Crystal	Space group	Case	Method	Remark	Result
InGaZnO4	P2/m, #10	Hg_{Ga} center, cation-ordered structure, total magnetic moment 0 μB for q = +1 and 1 μB for q = 0	HISS	a lower electronic state was found; such values missed their lab check	vertical emission energy for radiative electron capture at charge state +1 2.36 eV; E_abs for hole photoemission to the valence band from q = +1 (vertical) 1.68 eV
Cu_4 cluster on α-cristobalite SiO2(101) with 4.9 single silanols per nm²	-	lowest-energy geometry found, no chemical reaction with the support	r2SCAN+rVV10	this method missed its lab check; the flat form isn't level	energy gain per atom on clustering of isolated adatoms (positive if clustering is favorable) 1.43 eV; formation energy per atom relative to the bulk metal 2.02 eV; average binding energy per atom of the supported cluster, free-atom reference (positive = bound) 2.11 eV; fragmentation energy into adsorbed clusters of 2 and 2 atoms 1.15 eV